When zinc cadmium sulfide (ZnCdS₂) (No. 123) (superlattice with 1/1 periodicity) is calculated with r²SCAN, the volume is 18.5 Å³/atom.